DFT results

| Crystal | System | Theory | Remark | Result |
|---|---|---|---|---|
| clean Si(100)-p(2×2) surface with asymmetric dimers | I atom (bonded to Si; one of 3 alike) of intact adsorbed SiI4, 0.85 nm⁻² coverage | r2SCAN+rVV10 | at best metastable, as a reacted form is lower | bond length I-Si 2.44 Å; height above the adsorbate-free surface's top heavy atom 2.4 Å |
| amorphous InGaZnO4 with 6.9 OH per nm² | I atom (bonded to Si; accepting an H bond from O) of intact adsorbed SiH2I2, coverage 0.86 per nm² | r2SCAN+rVV10 | one small patch, and a learned potential made the glass; the surface is metastable, as it has a lower form; at best metastable, as a reacted form is lower | bond length I-Si 2.47 Å; hydrogen-bond length from H to its acceptor (accepted from O) 2.85 Å; height above the adsorbate-free surface's top heavy atom 2.5 Å |